Crystal, System, Theory, Remark, log10 of the molecular desorption rate constant in s⁻¹ at 150 °C
"methylated amorphous SiO2 (a model of SiOCH), with 2.8 Si-CH3 and 1.4 OH per nm²", "dimethylamine adsorbed on a full inhibitor layer of (dimethylamino)trimethylsilane (bound by SiMe3(NMe2) + H* → SiC3H9* + C2H7N; 0.7 per nm²), 1.45 nm² cell", transition-state theory on r²SCAN+rVV10, this method missed its lab check on layers' densities and losses; one patch of a glass that a learned potential made; the slab may have a lower form, 12.7